Simulation summary

Calculations on trigonal CaNi2PdZn2 (P-3m1) with r²SCAN yield a crystal density of 6.846 g/cc, a nearest-neighbor distance averaged over all atoms of 2.560 Å, a cell parameter a of 4.144 Å, a unit-cell parameter c of 6.437 Å and a mean distance d_avg of the 12 nearest atoms from the Pd site of 2.683 Å.